DFT results

* Ge2WSe7 (space group P2): r²SCAN+rVV10 calculated min. direct gap 1.47 eV
* Ba2SrGe2 (space group R3): DFT-r2SCAN (remark: the magnetic order is undecided) magnetic moment per atom 0.06 μ_B/atom
* VLiPO4 (space group Pnma): r²SCAN+U V/N 10.4 A^3/atom
* CrHf3N5 (space group P-1): DFT-r2SCAN calculated min. direct gap 1.26 eV
* Hg5Pd3Te (space group Pnma): r²SCAN+rVV10 shear modulus 26 GPa, elastic modulus 71 GPa
* Li2FeVP4O14 (space group P1): r²SCAN+U (remark: the magnetic order is undecided) maximum magnetic moment on an individual atom 4.05 μB, spontaneous magnetization 0.13 T, FM stabilisation energy against the most favourable competing order -3 meV per magnetic atom
* rhombohedral FeF3 (space group R-3c), (11-26) surface: r²SCAN+U surface energy γ 0.77 J/m^2
* TiCO3 (space group P-1): r²SCAN+U+rVV10 formation energy -2.37 eV per atom
* Ga4CoCr (space group P4/mmm): DFT-r2SCAN theoretical density 7.20 g/cm3, E_hull (compound itself excluded from the hull) 50 meV/atom, cohesion energy 3.38 eV per atom, density of states at the Fermi level 0.32 per eV per atom
* V3Al2O6 (space group C2/m): r²SCAN+U V/N 9.6 A^3/atom
* TiHfAg2O5 (space group P-1): DFT-r2SCAN V/N 13.4 A^3/atom
* Sn5ZnSr (space group Cmc2_1): DFT-r2SCAN theoretical density 5.82 g/cm3, E_hull (compound itself excluded from the hull) 55 meV/atom, cohesion energy 3.01 eV per atom, density of states at the Fermi level 0.04 per eV per atom
* gamma-InSe (space group R3m), scheme: MBD-FI, parts: layers: HSE06+TS (on r²SCAN+rVV10's structures) HSE06+TS exfoliation energy 18.3 meV/Å²
* ScB (space group R-3m): DFT-PBEsol V/N 13.4 A^3/atom
* ZrYO2N (space group C2/m): DFT-r2SCAN theoretical density 5.84 g/cm3, cohesion energy 7.10 eV per atom
* HfNbNi2 (space group C2/m): DFT-r2SCAN (remark: the magnetic order is undecided) maximum magnetic moment on an individual atom 0.18 μB, spontaneous magnetization 0.09 T, absolute spin polarisation at the Fermi level 18 %, FM stabilisation energy against the most favourable competing order 0.0 meV per magnetic atom